15R-SiC (R3m) | DFT-r2SCAN | shortest Si–C bond length: 1.88 Å
SnSbTe3 (No. 11) | r2SCAN+rVV10 | shortest Sb–Te bond length: 2.95 Å | shortest Sn–Te bond length: 2.99 Å
CuGa2O(SeO3)3 (No. 53) | DFT-r2SCAN | shortest Se–O bond length: 1.69 Å | shortest Ga–O bond length: 1.84 Å | shortest Cu–O bond length: 1.91 Å
trigonal FeGa2S4 | r2SCAN+rVV10 | shortest Ga–S bond length: 2.20 Å | shortest Fe–S bond length: 2.46 Å
α-PbO2-type ZnF2 | DFT-r2SCAN | shortest Zn–F bond length: 1.99 Å
Ba4Ti11O26 (barium titanium oxide) (No. 1) | DFT-r2SCAN | shortest Ti–O bond length: 1.68 Å | shortest Ba–O bond length: 2.59 Å
intermetallic ZrAuGa (No. 194) | DFT-r2SCAN | shortest Au–Ga bond length: 2.56 Å | shortest Zr–Au bond length: 3.02 Å
CrFeP (chromium iron phosphide) (No. 62) | DFT-r2SCAN | shortest Fe–P bond length: 2.19 Å | shortest Cr–P bond length: 2.46 Å
BaTeS3 (No. 62) | r2SCAN+rVV10 | shortest Te–S bond length: 2.37 Å | shortest Ba–S bond length: 3.27 Å
Ca2ZnGe2O7 (P-421m) | DFT-r2SCAN | shortest Ge–O bond length: 1.72 Å | shortest Zn–O bond length: 1.93 Å | shortest Ca–O bond length: 2.40 Å
Ca3In2As4 (calcium indium arsenide) (No. 58) | r2SCAN+rVV10 | shortest In–As bond length: 2.64 Å | shortest Ca–As bond length: 2.92 Å
Y2O2(CN2) (No. 164) | DFT-r2SCAN | shortest C–N bond length: 1.23 Å | shortest Y–O bond length: 2.22 Å
Zr2NiP2 (zirconium nickel phosphide) (No. 194) | DFT-r2SCAN | shortest Ni–P bond length: 2.17 Å | shortest Zr–P bond length: 2.61 Å
Pd3PtSe8 (palladium platinum selenide) (No. 166) | r2SCAN+rVV10 | shortest Pt–Se bond length: 2.50 Å | shortest Pd–Se bond length: 2.51 Å
α-Nb2C (No. 62) | DFT-r2SCAN | shortest Nb–C bond length: 2.18 Å
Sr2YSbO6 (No. 225) | DFT-r2SCAN | shortest Sb–O bond length: 1.97 Å | shortest Y–O bond length: 2.19 Å | shortest Sr–O bond length: 2.94 Å